First-principles data

| Crystal | Symmetry | System | Method | Remark | Result |
|---|---|---|---|---|---|
| dissociation of adsorbed COOH into adsorbed CO$_{2}$ and H on O-precovered Mo(110) (10.7 O atoms per nm²) | - | simulation cell of 1.12 nm² in the surface plane | r2SCAN+rVV10//rev-vdW-DF2 | the same calculation in rev-vdW-DF2 missed its lab check on clean surfaces' barriers; the layer rearranges into a lower form than its reference; the layer has a lower arrangement that the search missed; the barrier may be far too high, as the path may not begin at the reactant's lowest pose; the layer rearranges into a higher form than its reference, and a lower one may exist | reverse activation barrier from the separately adsorbed products 1.33 eV |
| reaction Ir(C2H4)2Cp(g) + 6 chd(g) → Ir(s) + 7 C6H6(g) + 7/2 H2(g) + 3 CH4(g) | - | chd: 1,3-cyclohexadiene | CCSD(T) with measured sublimation enthalpies | - | enthalpy of reaction at 298 K -4.98 eV |
| amorphous oxide of In and Ga in the atomic ratio 1:1 | - | O atom (bonded to 2 In and 1 Ga; to 2 In and 2 Ga without the defect; 2.52 Å from the defect) at an O vacancy holding one H (charge -1; as H on metal; the missing O was bonded to 2 In and 1 Ga; nearest metals Ga at 1.7 Å, In at 2.3 Å, In at 2.4 Å, Ga at 3.1 Å and In at 3.2 Å) | DFT (r2SCAN) | not checked against measurements; a learned potential made the glass; metals trap two of the electrons, and in HSE06 such forms are almost never as stable as charge +1; without the cell's charged background, about 0.2 eV higher per unit of positive charge; with the core hole its sign may differ | initial-state oxygen 1s core-electron binding energy minus its mean value in the film without defects -0.39 eV; O 1s BE shift (initial state only, same atom, defective minus pristine) -0.21 eV |
| amorphous In-Ga-Zn-O (In:Ga:Zn = 1:3:2) | - | Zn atom (bonded to 4 O; 3.84 Å from the defect) at interstitial H (charge -1; as a hydroxyl; nearest metals Ga at 2.4 Å, Zn at 2.6 Å, In at 3.0 Å, Ga at 3.1 Å and Zn at 3.3 Å) | HSE06 on r2SCAN geometries | such values missed their lab check; a learned potential made the glass; metals trap two of the electrons, and in HSE06 such forms are almost never as stable as charge +1; includes a lasting rearrangement of the glass | zinc-67 quadrupolar coupling C_Q 21.5 MHz |
| sandwich of non-crystalline HfO$_{2}$ between TiN(001) slabs (oxygen content raised by 5.2 atoms per nm²) | - | model's 2 O atoms bonded to three Hf and one Ti in the amorphous HfO2 in a stack | PBEsol on r2SCAN geometries | atoms' shifts narrowly missed their lab check; one small model of the interface; the stack has a lower, rebuilt form; the shift's zero is unsure by a few tenths of an eV | avg. initial-state O 1s BE shift vs. the mean BE in a-HfO$_{2}$, 3–5.5 Å from the metal 0.59 eV; minimum initial-state O 1s binding energy minus the mean value in the amorphous HfO$_{2}$ layer 3–5.5 Å from the metal 0.55 eV; highest initial-state O 1s chemical shift referenced to the mean peak position in amorphous HfO$_{2}$ between 3 and 5.5 Å from the metal 0.63 eV |
| the gas-phase reaction Ba(acac)2 + H2O → Ba(OH)(acac) + Hacac | - | acac: acetylacetonato | r2SCAN-D4//PBE0-D3(BJ) | not checked against measurements | heat of reaction at 298 K (ΔH, negative if exothermic) 97.2 kJ mol⁻¹ |
| amorphous SiO2 with 4.1 OH per nm² | - | surface O atom (bonded to Si, and to S of the adsorbate; accepting an H bond from O; 0.9 Å below the adsorbate-free surface's top heavy atom) beside reacted SO2 (inserted into a surface Si-O bond), coverage 0.69 per nm² | r2SCAN on r2SCAN+rVV10 geometries | one small patch, and a learned potential made the glass; the surface is metastable, as it has a lower form; other products may be lower | ground-state Bader charge of O -1.42 e; final-state partial charge on O from Bader analysis, including the charge of the core hole -0.83 e |
| Al$_{2}$Cu | I4/mcm | interstitial phosphorus | RPBE + defect scattering theory | not checked against measurements | Δρ$_{0}$,avg/c in the dilute limit 9.03 μΩ cm per at.% |
| polar orthorhombic (Pca21) HfO2 with Ba on 3.12% of the cation sites and compensating vacancies on 1.56% of the O sites | - | clamped to the polar phase's (001) plane at +1% biaxial strain, in its own lowest orientation, one quasi-random Hf31BaO63 cell | HSE06 on r2SCAN+rVV10 geometries | not checked against measurements | calculated VBM–CBM gap (counting any defect levels) 5.58 eV |
| aqueous equilibrium [GeCl3(OH)2]⁻ + Cl⁻ + H⁺ ⇌ [GeCl4(OH)(H2O)]⁻ | - | - | PBE0-D3(BJ)/SMD//B3LYP-D4 with no outer waters and a literature proton hydration energy | not checked against measurements, and ωB97M-V/SMD's mean absolute error on binding constants is 8.1 log units | log10(K$_{eq}$) at T = 25 °C -0.3 |
| NH$_{2}$⁺ + BH$_{2}$ + 2e⁻ fragmentation channel of gas-phase BH$_{2}$(NH$_{2}$) under electron impact | - | - | CCSD(T)//ωB97X-D3(BJ) | not checked against measurements | thermodynamic threshold energy at 0 K 17.13 eV |
| a-Al$_{2}$O$_{3}$ with a surface OH coverage of 7.2 per nm² | - | reaction C2H3O2* + H* → AcOH at a full inhibitor layer of acetic acid (bound by AcOH + OH* → C2H3O2* + H2O; 5.4 per nm²), lateral cell area: 1.11 nm² | ωB97M-V//r2SCAN+rVV10 | r2SCAN+rVV10 missed its lab check on layers' densities and losses; an unconfirmed saddle; one patch of a glass that a learned potential made; the slab has a lower form | activation energy 1.78 eV |
| a-HfO$_{2}$ with a surface OH coverage of 6.7 per nm² | - | reaction C4H7O2* + H* → nPrCOOH at a full inhibitor layer of butanoic acid (bound by nPrCOOH + OH* → C4H7O2* + H2O; 5.0 per nm²), lateral cell area: 1.19 nm² | optB88-vdW//r2SCAN+rVV10 | r2SCAN+rVV10 missed its lab check on layers' densities and losses; one patch of a glass that a learned potential made | activation energy 1.30 eV; reaction energy to the adsorbed products 1.30 eV; ΔE$_{rxn}$ to the separated products 2.64 eV; product desorption energy 1.34 eV |
| AlMe3 adsorbed on fluorinated rutile TiO2(110), with 5.2 terminal F and 5.2 bridging F per nm² | - | coverage 0.87 per nm², reacted: split into AlCH3 (on F and O) and C2H6 (unbound), 2 Al-C bonds opened and 1 C-C bond formed | RPBE-D3//r2SCAN+rVV10 | not checked against measurements; depends on the slab's thickness; counts from the monomer, though the vapour can be largely dimers; the surface is metastable, as it has a lower form; other products may be lower | reactive adsorption energy from the gas (negative if exothermic) -4.40 eV |
| a-Si$_{3}$N$_{4}$ with an areal density of 4.3 per nm² for NH$_{2}$ and 4.3 per nm² for NH | - | reaction N-H* + Ru(EtCp)2 → N-Ru(EtCp)* + EtCpH (Ru(EtCp)2 = bis(ethylcyclopentadienyl)ruthenium) at a full inhibitor layer of methanesulfonic acid (bound by MeSO3H + NH2* → CH3SO3* + NH3; 3.4 per nm²), less one molecule per cell,, surface cell area 1.16 nm², p = 10 Pa | transition-state theory on optB88-vdW//r2SCAN+rVV10 | not checked against measurements; its edge-sharing tetrahedra may be unusually reactive; one patch of a glass that a learned potential made; the separated products may be too high; the slab has a lower form; with estimated vibrations | E$_{a}$,des of the gaseous product at 250 °C (Arrhenius) 1.17 eV; log10[k$_{des}$(product) (s⁻¹)] at 250 °C 7.1 |
| amorphous InGaZnO$_{4}$ | - | Ga atom (bonded to 4 O; 2.98 Å from the defect) at an O vacancy holding one H (charge -1; as H on metal; the missing O was bonded to 1 In, 1 Ga and 1 Zn; nearest metals Zn at 2.0 Å, In at 2.1 Å, Ga at 2.2 Å, Ga at 2.6 Å and Ga at 2.9 Å) | DFT (r2SCAN) | such values missed their lab check; a learned potential made the glass; it may ionize in a larger cell; metals trap two of the electrons, and in HSE06 such forms are almost never as stable as charge +1 | C_Q (e²qQ/h) of ⁷¹Ga 12.5 MHz; electric field gradient asymmetry parameter 0.37 |
| SiCl(CH3)3 adsorbed on Cu(111) | - | - | detailed balance with unit sticking on rev-vdW-DF2 | this method missed its lab check on binding energies | log10(k$_{d}$/s⁻¹) for desorption at 200 °C 11.5; log10(k$_{d}$/s⁻¹) for desorption at 300 °C 12.1; log10(k$_{d}$/s⁻¹) for desorption at 400 °C 12.5 |
| amorphous Al$_{2}$O$_{3}$ on (-201) β-Ga$_{2}$O$_{3}$ | - | Al atom (bonded to 6 O at 1.85 to 2.02 Å; at the interface) in a stack | r2SCAN ΔSCF on HSE06 geometries | atoms' shifts narrowly missed their lab check; one small model of the interface; the glass has partly ordered; the frozen core made Al's shifts 12% off in test molecules | Al 2p BE shift (reference: mean peak position inside the amorphous Al$_{2}$O$_{3}$ film) 0.40 eV |
| gas-phase reaction SiH3F → SiHF + H2 | - | - | optB88-vdW//PBE0-D3(BJ) | not checked against measurements | ΔH$_{rxn}$ at 298 K 185.8 kJ mol⁻¹ |
| initially bare Si0.5Ge0.5(100), with buckled dimers (p(2×2)), after adsorbing 13.1 Br per nm² | - | 1.23 nm² cell | HSE06//r2SCAN+rVV10 | a rebuilt layer, which a real surface needn't reach; one random arrangement of the alloy; r2SCAN+rVV10 missed its lab check on level shifts | ΔE$_{vac}$ vs. the unmodified surface (referenced to the potential deep in the slab) 0.86 eV |
| gaseous bis(N,N'-diisopropylacetamidinato)magnesium (Mg(iPr-amd)2) | - | Mg atom (bonded to 4 N), isolated molecule | PBEsol ΔSCF on r2SCAN+rVV10 geometries | its lab check passed, but lacked some of these elements | core-level Mg 2p3/2 binding-energy shift (relative to Mg bonded to 10 C in gaseous MgCp2) -1.80 eV |
| h-BN | P6$_{3}$/mmc | nitrogen monovacancy, at the measured lattice, charge +1, atom: N with 3 B at 1.41 to 1.48 Å, 2.5 Å from the defect | PBEsol ΔSCF on r2SCAN geometries | such values missed their lab check | N 1s core-level shift relative to the perfect crystal 1.23 eV |
| GaP | F-43m | substitutional Ge on the Ga sublattice at an anti-phase boundary on (110), after in-plane rigid-body translation from the ideal structure, charge state +1, relative to the same site in the bulk | HSE06 on r2SCAN geometries (VASP) | not checked against measurements; the reference site may not be converged | site energy at 0.9 Å from the fault center with 3 P and 1 Ga neighbors -0.398 eV; E$_{site}$ at d = 2.9 Å from the fault center (next to 4 P) 0.066 eV |
| TaN | P-6m2 | vacancy-mediated migration of titanium, substitutional on the Ta site, paired with V_Ta | RPBE on r2SCAN geometries | not checked against measurements | binding energy of the solute–vacancy pair (positive values mean binding) 0.08 eV |
| bare (10-10)-oriented AlN surface | - | ordered monolayer of the thiol C8H18S (R-SH → RS* + H*, R = octyl, H* on a surface anion) | r2SCAN+rVV10 on rev-vdW-DF2 geometries | this kind of calculation missed its lab check | packing density with the lowest energy per molecule among 2.59, 3.24 and 4.32 3.24 molecules/nm² |
| gas-phase dissociative electron attachment e⁻ + BCl2(NEt2) → BCl(NEt2) + Cl⁻ | - | - | PBE0-D3(BJ)//ωB97X-D3(BJ) | not checked against measurements | thermodynamic threshold energy at 0 K 1.57 eV |
| the gas-phase reaction Zn(C2H5)(acac) → Zn(acac) + C2H5 | - | acac: acetylacetonate | PBE0-D3(BJ) | not checked against measurements | ΔH$_{rxn}$ at 298 K 272.7 kJ mol⁻¹; entropy change of the reaction at 298 K and 1 bar 180 J/(mol K) |
| one Cr atom on free-standing monolayer 1H-MoSe2 with O in place of one Se of the upper face | - | - | rev-vdW-DF2 on r2SCAN+rVV10 geometries | not checked against measurements; assumes that the spin changes freely | E$_{b}$(top→bottom) through the sheet, referenced to the landing site 1.44 eV; penetration barrier from below, relative to the landing site 1.14 eV |
| InPd$_{2}$Lu$_{2}$ | P4/mbm | at the r2SCAN equilibrium geometry | hybrid DFT (HSE06) | - | ρ₀λ product along a (constant mean free path approximation) 31.5 ×10⁻¹⁶ Ω m²; ρ₀λ product along c (constant mean free path approximation) 15.6 ×10⁻¹⁶ Ω m²; resistivity-mean free path product ρλ in the constant-λ approximation (from the orientationally averaged conductivity) 23.5 ×10⁻¹⁶ Ω m² |
| [Ce(NH$_{3}$)(H$_{2}$O)$_{8}$]⁴⁺ in aqueous solution | - | tricapped trigonal prismatic, singlet | ωB97M-V/SMD//B3LYP-D4 with no outer waters | - | HOMO level -12.308 eV; LUMO energy (may be a diffuse state) -3.565 eV; continuum solvation energy -3094.2 kJ mol⁻¹; magnitude of the dipole moment with the center of mass as origin 2.03 D |
| RuAl(110) (clean surface) | - | surface Ru atom (bonded to 6 Al and 4 Ru, and to Zn of the adsorbate; 0.1 Å above the adsorbate-free surface's top heavy atom; one of 2 alike) beside intact adsorbed ZnMe2, surface coverage 1.00 nm⁻² | r2SCAN on r2SCAN+rVV10 geometries | at best metastable, as a reacted form is lower | ground-state Bader charge of Ru -1.65 e; final-state partial charge on Ru from Bader analysis, including the charge of the core hole -1.48 e |
| A-La$_{2}$O$_{3}$ | - | lanthanum-site gadolinium | hybrid DFT (HSE06) | the carriers may be the host's own; a charge may not be stable; a further charge may be stable | most positive stable charge state 2 e |